{"formula": "4H-SiC", "sg": "P63mc", "case": "Co on C's site, 4H polytype, quasi-cubic (k) C site, charge +1, Co relaxed off the site, like an interstitial beside a vacancy, no free-carrier scattering, 1e20 defects/cm³", "xc": "PBEsol (partly with r²SCAN force constants) + T-matrix and Boltzmann transport", "remark": "the same calculation in r2SCAN missed its lab check on dopants that give free carriers; the defect's scattering is probably a little low; from a small supercell, whose images affect the defect strongly; rough, as a distortion around the defect is nearly unstable", "average inverse phonon lifetime due to defects at 2 THz [ns⁻¹]": 5.9, "average inverse phonon lifetime due to defects at 3 THz [ns⁻¹]": 110, "average inverse phonon lifetime due to defects at 4 THz [ns⁻¹]": 24, "average inverse phonon lifetime due to defects at 6 THz [ns⁻¹]": 230, "average inverse phonon lifetime due to defects at 8 THz [ns⁻¹]": 150, "average inverse phonon lifetime due to defects at 12 THz [ns⁻¹]": 150}